First-principles data

HSE06 on r2SCAN geometries run on amorphous InGaZnO4 quenched at 3 K/ps, In atom (neighbours O at 2.07, 2.08, 2.21, 2.27, 2.31 and 2.37 Å; nearest metal Zn at 3.06 Å; 4.49 Å from the defect) at an O vacancy (charge +1; the missing O was bonded to 1 In, 1 Ga and 1 Zn; nearest metals Ga at 1.6 Å, Zn at 1.8 Å, In at 2.0 Å, Zn at 3.4 Å and In at 3.4 Å) (remark: a learned potential made the glass; this form is never the stable one in HSE06) finished: s-channel spin population in the atom's projector augmented-wave sphere = 0.005 electrons, p spin population ρp inside the atom's PAW sphere = 0.003 electrons, d-orbital spin population in the atom's PAW sphere = 0.001 electrons